PBEsol on HSE06 geometries run on HfZrO4 (Pc), Rh on Hf's site, polar orthorhombic phase, Hf and Zr in alternate (001) planes, charge 0, spin 1/2, about C1 symmetry, nucleus: Rh with 6 O at 1.94 to 2.09 Å, part of the defect and with the most spin (remark: transition-metal guests' couplings missed their lab check; the orbital term is left out, and may be large) finished: isotropic ¹⁰³Rh hyperfine coupling a = 23.0 MHz, axial ¹⁰³Rh hyperfine coupling b (A∥ = a + 2b) = 21.3 MHz
HSE06 run on α-Al2O3, rhodium-for-aluminum substitution (RhAl), charge -3, spin 1/2, about C1 symmetry, nucleus: Rh with 3 O at 2.05 to 2.12 Å and 1 Al at 2.29 Å, part of the defect and with the most spin (remark: transition-metal guests' couplings missed their lab check; this charge is never the stable one; the orbital term is left out, and may be large) finished: isotropic ¹⁰³Rh hyperfine coupling a = 80.0 MHz, axial ¹⁰³Rh hyperfine coupling b (A∥ = a + 2b) = 24.3 MHz